Computed values

Compound & Space group & Case & Method & Remark & Result \\
\hline
Rh in place of one Mo atom 0.7 Å below the stepped Mo(321) surface & - & - & BEEF-vdW on rescaled rev-vdW-DF2 geometries & the same calculation in rev-vdW-DF2 missed its lab check on pure metals & substitution energy (Rh taken from solid Rh, Mo returned to solid Mo) -0.32 eV; segregation energy (from the like site 4.0 Å deep, negative if this site is favored) -0.80 eV \\
PSG with a cation fraction P/(P + Si) of 1/9 (model Si32P4O74) & - & reaction P-O + HBr → P-Br + H-O of one molecule with one P-O bond, 3-bond average, typical sites & PBE0-D3(BJ) on r²SCAN+rVV10 geometries & the same calculation in r2SCAN+rVV10 missed its lab check on reaction energies; the glass is a bond-switching model & reaction energy (from the free gas and the empty glass, negative if favourable) 0.97 eV \\
α-Al2O3 & R-3c & Ta on Al's site, charge -3, spin 1/2, about C1 symmetry, nucleus: Al with 6 O at 1.72 to 2.02 Å, 3.5 Å from the atom with the most spin & DD-PBE0 on HSE06 geometries & this charge is never the stable one & quadrupole coupling eQVzz/h of ²⁷Al -10.6 MHz; net spin on the atom (in its Voronoi cell) 0.002 electrons \\
polar orthorhombic Hf0.5Zr0.5O2 with Ce substituting for 12.5% of the cations & - & (111) film, biaxial strain ε = -2%, one Hf14Zr14Ce4O64 quasirandom cell, lowest-lying unconstrained +P to −P path found, 32 f.u. & LDA & not checked against measurements & switching barrier 9.0 meV per formula unit \\
amorphous GaZnO_x (Ga/Zn = 5/1) & - & Ga atom (with a share of the trapped electrons; neighbours O at 1.84, 1.91 and 2.00 Å; nearest metal Ga at 2.52 Å; 1.21 Å from the defect) at an O vacancy (charge 0; the missing O was bonded to 2 Ga and 1 Zn; nearest metals Ga at 1.2 Å, Ga at 1.6 Å, Zn at 2.5 Å, Ga at 3.1 Å and Ga at 3.3 Å) & HSE06 ΔSCF on r²SCAN geometries & not checked against measurements; a learned potential made the glass & core-level Ga 2p binding-energy shift (relative to its element's mean in the defect-free film) -0.37 eV \\
Y2O3 & Ia-3 & bixbyite, tensile strain along [100] with the remaining stresses zero & r2SCAN & - & true tensile stress (at 15% tensile strain) 27.7 GPa; true tensile stress (at 17.5% tensile strain) 32.6 GPa \\
polar orthorhombic Hf0.5Zr0.5O2 (space group Pca2₁) & - & (011) layer under equibiaxial strain of -1%, one Hf16Zr16O64 special quasi-random cell, domain-wall-free switching through Pbcm with oxygen displaced across the cation layers & HSE06 on r²SCAN+rVV10 geometries & not checked against measurements & switching barrier 180.2 meV per formula unit \\
rearranged form of amorphous Si3N4 with F and NH & - & one impact of a neutral 5 eV H atom, incident along the normal, aimed at a point 0.1 Å from the highest Si atom, on a line that passes 0.69 Å from F 0.6 Å above the top and 0.10 Å from Si 0.8 Å below the top, slab at 0 K & r²SCAN molecular dynamics & one trajectory, not a mean; a learned potential made the glass & greatest depth of the H (below the host's highest atom, negative above it) -0.46 Å; closest approach of the projectile to any F atom 0.93 Å; closest approach of the projectile to any H atom 1.51 Å; closest approach of the projectile to any N atom 1.56 Å; closest approach of the projectile to any Si atom 1.76 Å \\
α-cristobalite SiO2(101) pre-covered with 4.9 F/nm² and then loaded with 1.2 HF/nm² & - & recoil ejection of H2O from the surface, 1.63 nm² cell at 0 K, H2O (no covalent bonds to the surface, O 0.46 Å under the highest atom) kicked as a whole along the outward normal & r2SCAN & not checked against measurements & frozen-atom removal energy (to take neutral H2O far away with every atom frozen) 0.27 eV \\
amorphous phase of In-Ga-Zn-O with 1:3:2 cation stoichiometry & - & O atom (neighbours Ga at 1.83 Å (which has 4 O), Ga at 1.89 Å (4 O), Zn at 2.18 Å (5 O), In at 2.50 Å (6 O); 3.86 Å from the defect) at an O vacancy (charge +2; the missing O was bonded to 3 Ga; nearest metals Ga at 1.9 Å, Ga at 2.1 Å, Ga at 2.4 Å, Ga at 3.3 Å and Ga at 3.3 Å), 1 eV broadening, energies calibrated against the measured ZnO peak & r²SCAN with a full core hole & not checked against measurements; a learned potential made the glass; includes a lasting rearrangement of the glass & peak cross-section of the O K-edge absorption (1st of 3 peaks) 1.18 Mb; peak cross-section of the O K-edge absorption (2nd of 3 peaks) 0.92 Mb; peak cross-section of the O K-edge absorption (3rd of 3 peaks) 0.70 Mb \\
the reaction CCHCHCC* → CHCC* + CHC* on Si-terminated Mo5Si3(110) & - & - & harmonic transition-state theory on RPBE//rev-vdW-DF2 & - & log10 of the forward rate constant in s⁻¹ (200 °C) -6.4; log10 of the forward rate constant in s⁻¹ (300 °C) -3.0; log10 of the forward rate constant in s⁻¹ (400 °C) -0.6; log10 of the backward rate constant in s⁻¹ (300 °C, per site at unit coverages) 1.8 \\
WC & P-6m2 & self-supporting film (orientation (0001), thickness 0.71 nm), 5 atomic layers, W-terminated on both sides, ordered N adlayer of 6.8 atoms/nm² on the top surface & PBEsol on rescaled r²SCAN geometries & not checked against measurements & adsorption energy per N atom (against ½ N2, negative if bound, without zero-point energy) -2.07 eV \\
single interstitial Sb atom in a-Si3N4 & - & +1 charge state, Fermi level at the middle of the gap, averaged over supercells using the most stable site in each & r2SCAN & not checked against measurements; a learned potential made the glass; the guest binds to a flaw of the glass in some cells & solution energy (against a free Sb atom) 0.76 eV \\
zircon-type ZrSiO4 & - & Y-Y pair (Y_Zr–Y_Zr), ground-state structure at each charge state q & HSEsol & the pair may not be bound; not checked against measurements & transition level above valence band (-1/-2) 0.71 eV; pressure coefficient of the transition level's height above the valence band (-1/-2) 2 meV/GPa; pressure coefficient of the transition level's depth below the conduction band (-1/-2) 23 meV/GPa \\
Al(CH3)2Cl adsorbed on Al-terminated RuAl(100) precovered with 1.9 dmbd per nm² & - & 1.61 nm² cell, dmbd: 2,3-dimethylbutadiene & optB88-vdW//rev-vdW-DF2 & the same calculation in rev-vdW-DF2 missed its lab check on clean surfaces; the clean surface's cell may differ in width & change in adsorption energy from the clean surface (positive if weaker) 0.15 eV \\
amorphous phase of In-Ga-Zn-O with 4:2:3 cation stoichiometry & - & H atom (neighbours Zn at 1.57 Å (which has 3 O), In at 2.08 Å (5 O); nearest O at 2.38 and 2.53 Å) at an O vacancy holding one H (charge -1; as H on metal; the missing O was bonded to 3 In and 1 Zn; nearest metals In at 2.0 Å, In at 2.0 Å, Zn at 2.3 Å, In at 2.7 Å and Zn at 3.2 Å) & LAK on r²SCAN geometries & such values missed their lab check, which had only other elements; a learned potential made the glass; it may ionize in a larger cell; metals trap two of the electrons, and in HSE06 such forms are almost never as stable as charge +1 & quadrupole coupling C_Q of ²H 0.068 MHz; field-gradient asymmetry η 0.19 \\